Computed values

a single Ru adatom at a B step (with a triangular microfacet) of Cu(111) | transition-state theory on r2SCAN+rVV10 (remark: this method missed its lab check on barriers; the adatom is metastable, as it's lower once it enters or rearranges the surface; only a scale, as the barrier is under 3 kT) | rate per path of hopping on the terrace (25 °C) 8.9e+11 s⁻¹ | rate per path of hopping on the terrace (100 °C) 9.7e+11 s⁻¹ | rate per path of hopping on the terrace (250 °C) 1.1e+12 s⁻¹ | rate per path of hopping on the terrace (400 °C) 1.1e+12 s⁻¹
isolated Ru adatom at the B step of Ru(0001) (triangular microfacet) whose edge row has Zn in every third site | transition-state theory on RPBE with PBEsol's prefactor (remark: the same calculation in r2SCAN+rVV10 missed its lab check on barriers; functionals disagree on its spin; the added element's arrangement is assumed) | rate per path of hopping on the terrace (25 °C) 0.30 s⁻¹ | rate per path of hopping on the terrace (100 °C) 130 s⁻¹ | rate per path of hopping on the terrace (250 °C) 120000 s⁻¹ | rate per path of hopping on the terrace (400 °C) 5.6e+06 s⁻¹
single Al adatom at an Sb-substituted B-type step of Al(111), with every second edge atom replaced by Sb | transition-state theory on PBEsol with r2SCAN+rVV10's prefactor (remark: the same calculation in r2SCAN+rVV10 missed its lab check on barriers; the added element's arrangement is assumed; only a scale, as the barrier is under 3 kT) | rate per path of hopping on the terrace (25 °C) 2.4e+11 s⁻¹ | rate per path of hopping on the terrace (100 °C) 4.1e+11 s⁻¹ | rate per path of hopping on the terrace (250 °C) 7.6e+11 s⁻¹ | rate per path of hopping on the terrace (400 °C) 1.1e+12 s⁻¹
single Rh adatom at an Al-substituted B-type step of Rh(111), with every second edge atom replaced by Al | transition-state theory on PBEsol (remark: the same calculation in r2SCAN+rVV10 missed its lab check on barriers; the adatom is metastable, as it's lower once it enters or rearranges the surface; the added element's arrangement is assumed) | rate per path of hopping on the terrace (25 °C) 1.5e+09 s⁻¹ | rate per path of hopping on the terrace (100 °C) 6.3e+09 s⁻¹ | rate per path of hopping on the terrace (250 °C) 3.4e+10 s⁻¹ | rate per path of hopping on the terrace (400 °C) 8.6e+10 s⁻¹
single Ir adatom at an A-type step on Ir(111) with 50% Ti in the edge row, at every other site | transition-state theory on r2SCAN+rVV10 (remark: this method missed its lab check on barriers; the added element's arrangement is assumed) | rate per path of hopping on the terrace (25 °C) 36000 s⁻¹ | rate per path of hopping on the terrace (100 °C) 1.4e+06 s⁻¹ | rate per path of hopping on the terrace (250 °C) 8.4e+07 s⁻¹ | rate per path of hopping on the terrace (400 °C) 8.3e+08 s⁻¹
single Mo adatom at a close-packed step on Mo(110) with Zn in every other edge site | transition-state theory on r2SCAN+rVV10 (remark: this method missed its lab check on barriers; the adatom is metastable, as it's lower once it enters or rearranges the surface; the slab's magnetism may be an artefact; the added element's arrangement is assumed) | rate per path of hopping on the terrace (25 °C) 260 s⁻¹ | rate per path of hopping on the terrace (100 °C) 25000 s⁻¹ | rate per path of hopping on the terrace (250 °C) 4.5e+06 s⁻¹ | rate per path of hopping on the terrace (400 °C) 8.1e+07 s⁻¹
lone Au adatom at an A-type step edge on the Au(111) surface | transition-state theory on PBEsol with r2SCAN+rVV10's prefactor (remark: the same calculation in r2SCAN+rVV10 missed its lab check on barriers) | rate per path of hopping on the terrace (25 °C) 5.2e+09 s⁻¹ | rate per path of hopping on the terrace (100 °C) 1.6e+10 s⁻¹ | rate per path of hopping on the terrace (250 °C) 5.5e+10 s⁻¹
Ag monomer at a close-packed step on W(110) | transition-state theory on RPBE with r2SCAN+rVV10's prefactor (remark: the same calculation in r2SCAN+rVV10 missed its lab check on barriers) | rate per path of hopping on the terrace (25 °C) 2.9e+09 s⁻¹ | rate per path of hopping on the terrace (100 °C) 9.3e+09 s⁻¹ | rate per path of hopping on the terrace (250 °C) 3.5e+10 s⁻¹